First-principles data

r2SCAN+rVV10 run on unsupported MgO(100) film (NaCl structure, Fm-3m, 8 cation layers), 2×2 cell, with 1 × (O replaced by 2 Cl) on each face per 35 Å² cell (remark: not checked against measurements) finished: mean bond length in cation layer 1 (counted from the surface, mean of both faces) = 2.192 Å, mean bond length in cation layer 2 (counted from the surface, mean of both faces) = 2.080 Å, mean bond length in cation layer 3 (counted from the surface, mean of both faces) = 2.097 Å, mean bond length in cation layer 4 (counted from the surface, mean of both faces) = 2.093 Å
r2SCAN+rVV10 run on slab model of the monoclinic ZrO2 (-111) surface (P21/c, free-standing, 8 cation layers), no adsorbates (remark: not checked against measurements) finished: mean bond length in cation layer 1 (counted from the surface, mean of both faces) = 2.123 Å, mean bond length in cation layer 2 (counted from the surface, mean of both faces) = 2.143 Å, mean bond length in cation layer 3 (counted from the surface, mean of both faces) = 2.143 Å, mean bond length in cation layer 4 (counted from the surface, mean of both faces) = 2.143 Å